Q: What does PBEsol on r2SCAN+rVV10 geometries give for TiO2:Al (rutile, 4 Al_Ti + 2 V_O in 16 f.u.) (most stable configuration found, fully relaxed, C2/m symmetry, ideal rutile axes, a ≤ b) (remark: not checked against measurements)?
A: The mean Z*_aa(O) is -2.38 e, the average Born effective charge of O along the b axis is -2.34 e and the mean cc component of the Born effective charge tensor of O is -3.00 e.

Task: estimate the HSE06 ΔSCF on r2SCAN+rVV10 geometries result for a C atom (in C2H4O; bonded to H, O and C, and to C of the surface) of reacted MeCHO (turned into C3H7O (with CH3 from the slab, on Si)) on α-cristobalite SiO2(101) surface with 2.4 OSi(CH3)3 and 2.4 OH groups per nm² (surface coverage 0.61 nm⁻²) (remark: not checked against measurements; one of several forms of this termination; other products may be lower).
Answer: core-level C 1s binding-energy shift (relative to C bonded to H, O and C in gaseous MeCHO) -2.48 eV

Task: estimate the HSE06+D3(BJ) result for a near-interface O dangling bond back-bonded to two Hf for amorphous HfO2 on monolayer WSe2 (within non-crystalline HfO2, 1.6 Å from interface no. 1) (remark: one site in one model; one charge is only metastable; this method missed its lab check).
Answer: CTL (0/-1) referenced to the VBM of single-layer WSe2 -0.89 eV, transition level below conduction band of monolayer WSe2 (0/-1) 2.64 eV, E_t − E_v (0/-1), a-HfO2 1.47 eV and E_c − E(0/-1), amorphous HfO2 4.08 eV

Q: What does HSE06 hybrid DFT give for an O vacancy near the a-Al2O3/c-In2O3(001) (bixbyite) interface (2.5 Å into the bixbyite In2O3 from interface 2, total charge 0, reaction: the O vacancy + H2 → 2 H on its cations) (remark: one path at one site in one model; not checked against measurements)?
A: The initial-state energy relative to the isolated neutral site and gas-phase H2 is 1.20 eV, the E_TS − E(site⁰) − E(H2, gas) is 1.54 eV and the E_FS relative to neutral site + H2(g) is 0.17 eV.

Q: What does transition-state theory on r2SCAN+rVV10 give for the ligand transfer F* + SiHCl(CH3)2 → Cl* + SiHF(CH3)2, which hands Cl to a top Al atom (originally bonded to 3 O and 3 F) on fluorine-passivated α-Al2O3(0001) with 15.3 fluorine atoms per nm² (A = 1.37 nm² per surface cell) (remark: this method missed its lab check on barriers; a surface atom is also pulled from its site)?
A: The log10 of the rate constant (s⁻¹) from the adsorbed state at 150 °C is -20.8, the log10 of the rate constant (s⁻¹) from the adsorbed state at 250 °C is -14.4 and the log10 of the rate constant (s⁻¹) from the adsorbed state at 350 °C is -10.0.

Task: estimate the RPBE result for a single Co adatom on one layer of pseudomorphic Rh on Ru(0001) (remark: the same calculation in r2SCAN+rVV10 missed its lab check on metal adatoms; the added element's arrangement is assumed).
Answer: E_b of the adatom relative to the free atom (negative = bound) -3.103 eV

Q: What does LAK with a full core hole on r2SCAN geometries give for an O atom (neighbours Ga at 1.81 Å (which has 4 O), Ga at 1.82 Å (4 O), Zn at 1.96 Å (4 O)) in glassy InGaZnO4 (defect-free quenched configuration #3, spectral broadening 1 eV, measured ZnO peak used as the energy calibration standard) (remark: not checked against measurements; a learned potential made the glass)?
A: The O K-edge absorption cross section at the 1st of 2 peaks is 1.10 Mb and the absolute height of the 2nd of 2 peaks in the oxygen K-edge absorption spectrum is 0.85 Mb.

Task: estimate the DD-r2SCAN result for interstitial Ti in monoclinic HfO2 [P21/c] (net spin 1 μB at charge +1 and 0 μB at charge 0) (remark: the spin is unsure; such values missed their lab check).
Answer: relaxation energy in charge state +1, from the equilibrium geometry of charge state 0 0.93 eV, Huang–Rhys factor S for relaxation in charge state +1 from the geometry of charge state 0 29, ħΩ (charge +1, +1/0 configuration coordinate) 25 meV, relaxation energy in charge state 0, from the equilibrium geometry of charge state +1 0.79 eV, Huang–Rhys factor S for relaxation in charge state 0 from the geometry of charge state +1 23 and ħΩ (charge 0, +1/0 configuration coordinate) 25 meV